Calculated properties

## amorphous Al2O3 with 7.2 OH per nm², reaction O-H* + MoCl5 → O-MoCl4* + HCl at a full inhibitor layer of trichloro(propyl)silane (bound by Si(nPr)Cl3 + H* → SiC3H7Cl2* + HCl; 2.7 per nm²), 1.11 nm² cell, gas at 10 Pa
transition-state theory on rev-vdW-DF2//r²SCAN+rVV10 results
remark: not checked against measurements; one patch of a glass that a learned potential made; the slab has a lower form; with estimated vibrations
Arrhenius activation energy of the reaction from the adsorbed state (400 °C): 1.29 eV
log10 of the rate constant of the reaction from the adsorbed state in s⁻¹ (400 °C): 2.1
log10 of the reverse rate constant in s⁻¹ (400 °C): 10.9
log10 of the reaction probability per collision (400 °C): -10.2

## bare copper(111), reaction IMe → C5H7N2* + H* (by C-H scission; IMe = 1,3-dimethylimidazol-2-ylidene), cell footprint 0.88 nm², gas pressure set to 10 Pa
transition-state theory on optB88-vdW//r²SCAN+rVV10 results
remark: r2SCAN+rVV10 missed its lab check on sticking probabilities
Arrhenius activation energy of the reaction from the adsorbed state (250 °C): 1.11 eV
log10 of the rate constant of the reaction from the adsorbed state in s⁻¹ (250 °C): 1.6
log10 of the reverse rate constant in s⁻¹ (250 °C): 5.4
log10 of the reaction probability per collision (250 °C): -1.7

## amorphous SiO2 with 4.1 OH/nm², reaction O-H* + Hf(NO3)4 → O-Hf(NO3)3* + HNO3 at a full inhibitor layer of acetic acid (bound by AcOH + OH* → C2H3O2* + H2O; 3.4 per nm²), less one molecule per cell,, cell footprint 1.45 nm², gas pressure set to 10 Pa
transition-state theory on optB88-vdW//r²SCAN+rVV10 results
remark: not checked against measurements; one patch of a glass that a learned potential made; the slab has a lower form; with estimated vibrations
Arrhenius activation energy of the reaction from the adsorbed state (250 °C): 0.70 eV
log10 of the rate constant of the reaction from the adsorbed state in s⁻¹ (250 °C): 6.3
log10 of the reverse rate constant in s⁻¹ (250 °C): 12.8
log10 of the reaction probability per collision (250 °C): -0.1

## hydrogen-passivated Si0.5Ge0.5(100)-(2×1) surface with a single H on every dimer atom, reaction PH3 → PH2* + H* (opening one of the surface's Si-Ge bonds), cell footprint 1.22 nm², gas pressure set to 10 Pa
transition-state theory on r²SCAN+rVV10 results
remark: this method missed its lab check on sticking probabilities; one random arrangement of the alloy
Arrhenius activation energy of the reaction from the adsorbed state (250 °C): 1.58 eV
log10 of the prefactor of the reaction from the adsorbed state in s⁻¹ (250 °C): 11.0
log10 of the rate constant of the reaction from the adsorbed state in s⁻¹ (250 °C): -4.2
log10 of the reverse rate constant in s⁻¹ (250 °C): -3.4
log10 of the forward rate per site in s⁻¹, ignoring the reverse reaction (250 °C): -12.7

## amorphous Si2N2O surface terminated with 1.7 NH2, 3.4 OH and 3.4 NH groups per nm², reaction O-H* + MoCl5 → O-MoCl4* + HCl at a full inhibitor layer of (dimethylamino)trimethylsilane (bound by SiMe3(NMe2) + H* → SiC3H9* + C2H7N; 2.5 per nm²), less one molecule per cell,, cell footprint 1.18 nm², gas pressure set to 10 Pa
transition-state theory on HSE06-D3(BJ)//r²SCAN+rVV10 results
remark: not checked against measurements; an unconfirmed saddle; its edge-sharing tetrahedra may be unusually reactive; its electronic state is in doubt; one patch of a glass that a learned potential made; the slab has a lower form; with estimated vibrations
Arrhenius activation energy of the reaction from the adsorbed state (400 °C): 0.35 eV
log10 of the rate constant of the reaction from the adsorbed state in s⁻¹ (400 °C): 6.7

## amorphous HfO2 with 6.7 OH/nm², reaction O-[C3H9Si]* + HfI4 → O-HfI3* + [C3H9Si]I at a full inhibitor layer of (dimethylamino)trimethylsilane (bound by SiMe3(NMe2) + H* → SiC3H9* + C2H7N; 2.5 per nm²), cell footprint 1.19 nm², gas pressure set to 10 Pa
transition-state theory on HSE06-D3(BJ)//r²SCAN+rVV10 results
remark: not checked against measurements; from a constrained structure, not a true saddle; one patch of a glass that a learned potential made; with estimated vibrations
Arrhenius activation energy of the reaction from the adsorbed state (250 °C): 0.99 eV
log10 of the rate constant of the reaction from the adsorbed state in s⁻¹ (250 °C): 3.6
log10 of the reaction probability per collision (250 °C): -0.3

## wurtzite CoO(0001) with 5.7 bridging OH per nm² (a model of cobalt's native oxide), reaction RuCp2 → C10H9Ru* + H* (by C-H scission, and then H2O leaves to the gas, taking the surface's OH with it; RuCp2 = bis(cyclopentadienyl)ruthenium), 1.40 nm² cell, gas at 10 Pa
transition-state theory on HSE06-D3(BJ)//r²SCAN+rVV10 results
remark: r2SCAN+rVV10 missed its lab check on sticking probabilities; a higher saddle may lie on the way; an unconfirmed saddle; from a constrained structure, not a true saddle
Arrhenius activation energy of the reaction from the adsorbed state (250 °C): 0.72 eV
log10 of the rate constant of the reaction from the adsorbed state in s⁻¹ (250 °C): 5.7
log10 of the reverse rate constant in s⁻¹ (250 °C): 8.6
log10 of the reaction probability per collision (250 °C): -6.0

## AlN(0001), with NH2 on three in four of the top Al atoms and NH3 on the rest, reaction N-H* + Si(nPr)(OMe)3 → N-Si(nPr)(OMe)2* + MeOH (Si(nPr)(OMe)3 = trimethoxy(propyl)silane), 1.00 nm² cell, gas at 10 Pa
transition-state theory on HSE06-D3(BJ)//r²SCAN+rVV10 results
remark: r2SCAN+rVV10 missed its lab check on sticking probabilities; a higher saddle may lie on the way; the polar slab has an unscreened field
Arrhenius activation energy of the reaction from the adsorbed state (250 °C): 1.59 eV
log10 of the rate constant of the reaction from the adsorbed state in s⁻¹ (250 °C): -5.7
log10 of the reverse rate constant in s⁻¹ (250 °C): 6.4
log10 of the reaction probability per collision (250 °C): -17.2

## amorphous TiO2 with 4.1 OH/nm², reaction O-H* + Hf(NMe2)4 → O-Hf(NMe2)3* + HNMe2 (Hf(NMe2)4 = tetrakis(dimethylamido)hafnium) at a full inhibitor layer of bis(dimethylamino)dimethylsilane (bound by SiMe2(NMe2)2 + H* → SiC4H12N* + C2H7N; 2.0 per nm²), cell footprint 1.46 nm², gas pressure set to 10 Pa
transition-state theory on r²SCAN+rVV10 results
remark: not checked against measurements; from a constrained structure, not a true saddle; one patch of a glass that a learned potential made; the true top may be higher; with estimated vibrations
Arrhenius activation energy of the reaction from the adsorbed state (250 °C): 0.69 eV
log10 of the prefactor of the reaction from the adsorbed state in s⁻¹ (250 °C): 9.2
log10 of the rate constant of the reaction from the adsorbed state in s⁻¹ (250 °C): 2.6
log10 of the reverse rate constant in s⁻¹ (250 °C): 1.0
log10 of the reaction probability per collision (250 °C): -9.2

## TiN(111), with a full layer of O in the places of the next N, and H on one O in three, reaction O-H* + MoOCl4 → O-MoOCl3* + HCl, 0.93 nm² cell, gas at 10 Pa
transition-state theory on rev-vdW-DF2//r²SCAN+rVV10 results
remark: this method missed its lab check on sticking probabilities; a lower path may exist; includes a rearrangement of the surface; with estimated vibrations
Arrhenius activation energy of the reaction from the adsorbed state (250 °C): 0.51 eV
log10 of the rate constant of the reaction from the adsorbed state in s⁻¹ (250 °C): 9.0

## OH-covered Cu2O(100) (5.6 bridging OH per nm²), a model for native Cu oxide, reaction C5H7O2* + H2O → Hacac + OH* at a full inhibitor layer of acetylacetone (enol) (bound by Hacac + OH* → C5H7O2* + H2O; 2.8 per nm²), cell footprint 1.43 nm², gas pressure set to 10 Pa
transition-state theory on HSE06-D3(BJ)//r²SCAN+rVV10 results
remark: r2SCAN+rVV10 missed its lab check on layers' densities and losses; a higher saddle may lie on the way; the saddle covers only part of the step; the top comes before the co-reactant splits
Arrhenius activation energy of the reaction from the adsorbed state (250 °C): 1.12 eV
log10 of the rate constant of the reaction from the adsorbed state in s⁻¹ (250 °C): 1.8
log10 of the reverse rate constant in s⁻¹ (250 °C): 2.6
log10 of the reaction probability per collision (250 °C): -11.1

## bare Ru(0001), reaction C5HF6O2* + H2O → Hhfac + OH* at a full inhibitor layer of hexafluoroacetylacetone (enol) (bound by Hhfac → C5HO2F6* + ½ H2; 2.5 per nm²), 1.57 nm² cell, gas at 10 Pa
transition-state theory on rev-vdW-DF2//r²SCAN+rVV10 results
remark: r2SCAN+rVV10 missed its lab check on layers' densities and losses; includes a rearrangement of the surface
Arrhenius activation energy of the reaction from the adsorbed state (250 °C): 0.74 eV
log10 of the rate constant of the reaction from the adsorbed state in s⁻¹ (250 °C): 5.7

## amorphous Si3N4 with 4.3 NH2 and 4.3 NH per nm², carrying the product of Mo(PhEt)2 → Mo(PhEt)* + PhEt, reaction Mo(PhEt)* + H2 → Mo(H2)* + PhEt (with further changes of bonds, with the co-reactant's H-H bond parted), cell footprint 1.16 nm², gas pressure set to 10 Pa
transition-state theory on optB88-vdW//r²SCAN+rVV10 results
remark: not checked against measurements; a lower path may exist; its edge-sharing tetrahedra may be unusually reactive; one patch of a glass that a learned potential made; other bonds change too; the precursor's own reaction is doubtful; the saddle covers only part of the step; the slab has a lower form
Arrhenius activation energy of the reaction from the adsorbed state (250 °C): 1.53 eV
log10 of the rate constant of the reaction from the adsorbed state in s⁻¹ (250 °C): -3.1
log10 of the reverse rate constant in s⁻¹ (250 °C): 0.9
log10 of the reaction probability per collision (250 °C): -15.8

## amorphous Ta2O5 with 4.7 OH/nm², reaction O-H* + Hf(MeCp)2Me(OMe) → O-Hf(MeCp)2(OMe)* + CH4 (Hf(MeCp)2Me(OMe) = methoxo(methyl)bis(methylcyclopentadienyl)hafnium), cell footprint 1.27 nm², gas pressure set to 10 Pa
transition-state theory on HSE06-D3(BJ)//r²SCAN+rVV10 results
remark: r2SCAN+rVV10 missed its lab check on sticking probabilities; one patch of a glass that a learned potential made; the adsorbed molecule has a nearly broken bond; the slab has a lower form
Arrhenius activation energy of the reaction from the adsorbed state (250 °C): 0.59 eV
log10 of the rate constant of the reaction from the adsorbed state in s⁻¹ (250 °C): 6.8

## bare Si(100) in the p(2×2) buckled-dimer reconstruction, reaction SiHCl3 → SiHCl2* + Cl*, cell footprint 1.18 nm², gas pressure set to 10 Pa
transition-state theory on r²SCAN+rVV10 results
remark: this method missed its lab check on sticking probabilities; a lower path may exist
Arrhenius activation energy of the reaction from the adsorbed state (250 °C): 0.15 eV
log10 of the prefactor of the reaction from the adsorbed state in s⁻¹ (250 °C): 11.8
log10 of the rate constant of the reaction from the adsorbed state in s⁻¹ (250 °C): 10.3
log10 of the reverse rate constant in s⁻¹ (250 °C): -8.6
log10 of the reaction probability per collision (250 °C): -2.5

## m-ZrO2(-111) hydroxylated with 4.5 bridging OH nm⁻², reaction MoCl5 → MoCl4* + Cl* at a full inhibitor layer of acetic acid (bound by AcOH + OH* → C2H3O2* + H2O; 4.5 per nm²), cell footprint 1.33 nm², gas pressure set to 10 Pa
transition-state theory on HSE06-D3(BJ)//r²SCAN+rVV10 results
remark: not checked against measurements; a higher saddle may lie on the way; an unconfirmed saddle; other bonds change too; with estimated vibrations
Arrhenius activation energy of the reaction from the adsorbed state (400 °C): 0.98 eV
log10 of the rate constant of the reaction from the adsorbed state in s⁻¹ (400 °C): 3.3
log10 of the forward rate per site in s⁻¹, ignoring the reverse reaction (400 °C): -3.6